Computed values

(100)-oriented monoclinic Co4 Fe5 Ge1 surface (C2/m, monoclinic), 17.2 Å thick layer; r2SCAN; magnetic moment 2.08 μB/atom